DFT results

Q: What does GGA-PBEsol give for trigonal intermetallic CoPdAg2In (P3m1)?
A: The average volume per atom is 17.5 Å³ per atom.

Q: What does GGA-PBEsol give for orthorhombic intermetallic ScZr4In (Cmmm)?
A: The average volume per atom is 22.0 Å³ per atom.

Task: estimate the GGA-PBEsol result for LaNiSi (Fdd2).
Answer: average volume per atom 19.7 Å³ per atom

Task: estimate the GGA-PBEsol result for HfTaTiSi6 (P2).
Answer: average volume per atom 14.6 Å³ per atom